Formula, Symmetry, Case, Functional, Result
CdIn2GeN4, I-42m, -, DD-RSH-CAM with spin-orbit coupling, calculated DD-RSH-CAM Eg(min. direct) − Eg(fundamental) 0.00 eV
Hf3Zr2Nb3N8, Im-3m, "neutral N vacancy, N-rich", r²SCAN, formation enthalpy 0.35 eV
(001)-oriented ZrCo2Al5 surface, I4/mmm, slab: large, r²SCAN, r2SCAN-calculated hydrogen adsorption energy ΔE_H -0.65 eV; r2SCAN-calculated nitrogen adsorption energy ΔE_N -1.79 eV; difference in adsorption energies (H minus N) at the r²SCAN level 1.14 eV
(100)-oriented CsAlTiO4 surface, Pna21, -, r²SCAN, specific surface energy 0.51 J/m2